At the rev-vdW-DF2 level, CH3CH2CH2CH2* → CH3CH2CH2CH* + H* on the Al-terminated Ni2Al3(10-11) surface (remark: this method missed its lab check) shows an ETS − EIS, with the adsorbed reactant as initial state of 1.39 eV.